First-principles data

r²SCAN predicts that a substitutional palladium impurity at the nickel site (site 2 of 2) in Co₇Ni₂Cu (P3m1) (25% Pd doping) has a density of states within about 0.4 eV of the Fermi energy of 0.724 states/eV per atom, a spin polarization near E_F of -62.42 %, a net spin magnetic moment per cell of 27.48 Bohr magnetons and a maximum spin magnetic moment on a single atom of 1.946 Bohr magnetons.